crystal; symmetry; method; result; expt.
monoclinic Pt₂K₄Rb₅C₄I₅; C2/m; rev-vdW-DF2; "density 3.71 g/cm³; signed distance to the hull of all other phases (positive above) 32 meV/atom"; -
rhombohedral dialuminum trisulfide; R-3c; DFT (PBEsol); "density 2.92 g/cm³; signed distance to the hull of all other phases (positive above) 10 meV/atom"; density 2.36 g/cm³ (γ)
monoclinic PNO₅; P2₁/m; r²SCAN+rVV10; "density 2.63 g/cm³; signed distance to the hull of all other phases (positive above) 20 meV/atom; crystal binding energy relative to isolated atoms 4.39 eV/atom"; -
Cu2ZnMn(AsO4)2; C2/m; r²SCAN+U; "density 5.47 g/cm³; signed distance to the hull of all other phases (positive above) 34 meV/atom"; -
orthorhombic GaCuO₃; Ibca; r2SCAN meta-GGA; "density 6.05 g/cm³; signed distance to the hull of all other phases (positive above) 94 meV/atom; crystal binding energy relative to isolated atoms 4.31 eV/atom; density of states at the Fermi level 0.18 per eV per atom"; -
orthorhombic Nb₂Te₅; Cmcm; r²SCAN+rVV10; "density 6.86 g/cm³; signed distance to the hull of all other phases (positive above) 35 meV/atom; crystal binding energy relative to isolated atoms 4.18 eV/atom; density of states at the Fermi level 0.34 per eV per atom"; -
Fe2N; P-1; r2SCAN meta-GGA; "density 6.81 g/cm³; crystal binding energy relative to isolated atoms 4.73 eV/atom; density of states at the Fermi level 0.472 per eV per atom"; Fe2N (phase not stated): density 7.08 g/cm³ (X-ray density)
monoclinic Bi₂NbSb; Cm; r²SCAN+rVV10; "density 8.93 g/cm³; signed distance to the hull of all other phases (positive above) 170 meV/atom; crystal binding energy relative to isolated atoms 3.68 eV/atom; density of states at the Fermi level 0.48 per eV per atom"; -
triclinic Sc₂NiO₅; P-1; r²SCAN+U; "density 4.19 g/cm³; signed distance to the hull of all other phases (positive above) 134 meV/atom; density of states at the Fermi level 0.13 per eV per atom"; -
monoclinic ZrLa₃N₄; P2/c; r2SCAN meta-GGA; "density 7.07 g/cm³; signed distance to the hull of all other phases (positive above) 34 meV/atom; crystal binding energy relative to isolated atoms 6.19 eV/atom; density of states at the Fermi level 0.20 per eV per atom"; -
monoclinic IrAuO₄; P2₁/c; r²SCAN+rVV10; "density 11.53 g/cm³; signed distance to the hull of all other phases (positive above) 44 meV/atom; crystal binding energy relative to isolated atoms 4.33 eV/atom; density of states at the Fermi level 0.32 per eV per atom"; -
Co2CuGe3; P63/mcm; r2SCAN meta-GGA; "density 7.88 g/cm³; signed distance to the hull of all other phases (positive above) 92 meV/atom; crystal binding energy relative to isolated atoms 4.14 eV/atom; density of states at the Fermi level 0.55 per eV per atom"; -
monoclinic bismuth zinc titanate; Cm; r²SCAN+D4; "density 7.63 g/cm³; signed distance to the hull of all other phases (positive above) 38 meV/atom"; -
CuInO(AsO4); P-1; r²SCAN+rVV10; "density 5.64 g/cm³; signed distance to the hull of all other phases (positive above) 44 meV/atom; crystal binding energy relative to isolated atoms 4.42 eV/atom"; -
tetragonal Ag₃LaSb₂; P4/nmm; r²SCAN+rVV10; "density 8.40 g/cm³; signed distance to the hull of all other phases (positive above) 11 meV/atom; crystal binding energy relative to isolated atoms 3.78 eV/atom; density of states at the Fermi level 0.22 per eV per atom"; -
CaIn2TiO6; P21; r2SCAN meta-GGA; "density 5.81 g/cm³; signed distance to the hull of all other phases (positive above) 80 meV/atom; crystal binding energy relative to isolated atoms 5.43 eV/atom"; -
hexagonal Nb₂ZrN₂; P6₃/mmc; DFT (PBEsol); "density 7.96 g/cm³; signed distance to the hull of all other phases (positive above) 129 meV/atom; density of states at the Fermi level 0.34 per eV per atom"; -
triclinic NbRuGaO₆; P-1; r2SCAN meta-GGA; "density 6.25 g/cm³; signed distance to the hull of all other phases (positive above) 13 meV/atom; density of states at the Fermi level 0.14 per eV per atom"; -
Nb3Fe3C; Fd-3m; DFT (PBEsol); "density 8.64 g/cm³; signed distance to the hull of all other phases (positive above) 24 meV/atom; density of states at the Fermi level 0.89 per eV per atom"; -
orthorhombic ZrCa₃O₅; Pnma; r2SCAN meta-GGA; "density 3.69 g/cm³; signed distance to the hull of all other phases (positive above) 89 meV/atom; crystal binding energy relative to isolated atoms 6.25 eV/atom"; -
orthorhombic AlGe₃N₅; Pmn2₁; r2SCAN meta-GGA; "density 4.93 g/cm³; signed distance to the hull of all other phases (positive above) 86 meV/atom; crystal binding energy relative to isolated atoms 4.76 eV/atom"; -
rhombohedral AlNi₆P₂Se₄; R3m; r²SCAN+rVV10; "density 6.27 g/cm³; crystal binding energy relative to isolated atoms 4.44 eV/atom"; -
Al3B; P-3m1; r2SCAN meta-GGA; "density 2.81 g/cm³; signed distance to the hull of all other phases (positive above) 32 meV/atom; crystal binding energy relative to isolated atoms 4.23 eV/atom; density of states at the Fermi level 0.26 per eV per atom"; -
Sc2In2N3; R-3m; r2SCAN meta-GGA; "density 6.33 g/cm³; signed distance to the hull of all other phases (positive above) 172 meV/atom; crystal binding energy relative to isolated atoms 4.99 eV/atom; density of states at the Fermi level 0.16 per eV per atom"; -